First-principles data

tetranickel nitride (Ni₄N) (Pm3̄m), -1.2% biaxial strain in the (001) plane / DFT-r2SCAN (remark: doubtful: the cells may be in different spin or electronic states, so their differences needn't come from the stated change) / magnetic moment: 0.4 μB/atom